Calculated properties

According to HISS, an O vacancy near the interface of amorphous SiO2 on monolayer MoS2 (4.5 Å into the amorphous SiO2 from interface 1, total charge 0, reaction: Si-Si + a free H atom → Si• + H-Si, or a bridge of H) (remark: one path at one site in one model; may include a change elsewhere in the stack; the start is hardly a minimum; not checked against measurements) has an initial-state total energy relative to the neutral site and atomic H in vacuum of 0.13 eV.

At the HISS level, an O vacancy near the interface of Al-doped HfO2/SiO2 on Si(001) (0.8 Å into the amorphous SiO2 from interface 2, the first interface of SiO2 with HfO2, total charge 0, reaction: Si-Si + a free H atom → Si• + H-Si, or a bridge of H) (remark: one path at one site in one model; may include a change elsewhere in the stack; not checked against measurements) shows an initial-state total energy relative to the neutral site and atomic H in vacuum of 0.10 eV, a TS energy vs. the neutral site alone plus a free H atom of 0.15 eV and an energy of the final state relative to the neutral site alone and an isolated H atom of -0.80 eV.